DFT results

crystal	space group	theory	result	measured
CsVWO₆	Ima2, No. 46	HSE	theoretical smallest valence-to-conduction band separation at the same k-point 3.92 eV; theoretical band gap with SOC 3.80 eV	-
Mg₂Al₂Se₅	P-3m1, No. 164	HSE	theoretical smallest valence-to-conduction band separation at the same k-point 2.04 eV; theoretical band gap with SOC 1.90 eV	-
Ag₂HgGeTeSe₃	Cm, No. 8	HSE	theoretical smallest valence-to-conduction band separation at the same k-point 0.39 eV; theoretical band gap with SOC 0.33 eV	-
Na2Mg3I8	R-3m	HSE	theoretical smallest valence-to-conduction band separation at the same k-point 4.22 eV	-
Tl₂F₃	C2/m, No. 12	HSE	theoretical smallest valence-to-conduction band separation at the same k-point 2.85 eV; theoretical band gap with SOC 2.35 eV	-
barium metatantalate	P-31m, No. 162	B3LYP	theoretical smallest valence-to-conduction band separation at the same k-point 6.25 eV; ρ 6.82 g/cc; energy relative to competing phases -65 meV atom⁻¹	BaTa2O6 (hexagonal, P6/mmm): density 7.65 g/cm³ (experimental density); BaTa2O6 (tetragonal, P4/mbm): band gap 3.8 eV
Bi₄Ta₂O₁₁	P-1, No. 2	HSE	theoretical smallest valence-to-conduction band separation at the same k-point 4.08 eV	-
scheelite strontium tungstate	I4₁/a, No. 88	HSE	theoretical smallest valence-to-conduction band separation at the same k-point 6.06 eV; theoretical band gap with SOC 6.02 eV	-